Calculated properties

[r²SCAN+rVV10] amorphous SiO2 with 4.1 OH per 100 Å² of surface, reaction [C2H3O2]* + Ru(C6H6)(chd) → [C2H3O2]Ru(C6H6)* + chd (Ru(C6H6)(chd) = (benzene)(1,3-cyclohexadiene)ruthenium) at a full inhibitor layer of acetic acid (bound by AcOH + OH* → C2H3O2* + H2O; 3.4 per nm²), in-plane cell area 1.45 nm² (remark: not checked against measurements; from a constrained structure, not a true saddle; one patch of a glass that a learned potential made; the products lie above the transition state; the slab has a lower form): ΔE‡ relative to the separated reactants = 2.34 eV
[HSE06-D3(BJ)//r²SCAN+rVV10] β-Si3N4(0001) with 6.0 OH and 6.0 NH per nm², carrying the product of O-H* + MoO2Br2 → O-MoO2Br* + HBr, reaction MoO2Br* + H2 → MoHOBr(OH)*, 1.50 nm² cell (remark: not checked against measurements; the reference surface relaxed to a lower form; the slab has a lower form): ΔE‡ relative to the separated reactants = 1.50 eV, ΔE_rxn (separated reactants → adsorbed products) = 0.16 eV
[rev-vdW-DF2//r²SCAN+rVV10] clean W(110), reaction HfCp(NMe2)3 → C11H22HfN3* + H* (by C-H scission; HfCp(NMe2)3 = (cyclopentadienyl)tris(dimethylamido)hafnium) at a full inhibitor layer of methanethiol (bound by MeSH → CH3S* + ½ H2; 8.1 per nm²), less one molecule per cell,, in-plane cell area 1.48 nm² (remark: not checked against measurements; an unconfirmed saddle; the reference layer relaxed to a lower form): ΔE‡ relative to the separated reactants = 1.80 eV, ΔETS, inhibited minus uninhibited surface, each at its best site = 4.47 eV
[r²SCAN+rVV10] bare TiN(100) surface, reaction MoCl5 → MoCl4* + Cl* at a full inhibitor layer of butanethiol (bound by BuSH → C4H9S* + ½ H2; 5.6 per nm²), less one molecule per cell,, in-plane cell area 1.78 nm² (remark: not checked against measurements; other bonds change too; the inhibitors move aside, over an unknown barrier; the reference layer relaxed to a lower form; the top may be a constrained point on the way into the layer): ΔE‡ relative to the separated reactants = 0.04 eV, ΔETS, inhibited minus uninhibited surface, each at its best site = 5.67 eV